Computed values

Formula & Symmetry & System & Functional & Result \\
\hline
CoCuAl & I4mm & - & r2SCAN & mean density of states in a window of roughly ±0.2 eV centred on EF 0.434 states/eV per atom; mean magnitude of the group velocity on the Fermi surface 4.313 10⁵ m/s \\
In₂NP & - & film with its surfaces parallel to the (100) planes, slab thickness of about 8 Å, indexed in the ordered cell, P atoms nearest the surface replaced with Sb & PBE+D3(BJ) & conduction band minimum below the vacuum level 4.0 eV \\